Simulation summary

Task: estimate the LDA result for a sheet of SnPt2S2TeSe3.
Answer: enthalpy of mixing from the two-dimensional end members SnPt2S2Se4 and SnPt2S2Te4 of the same structure type 4.939 meV per atom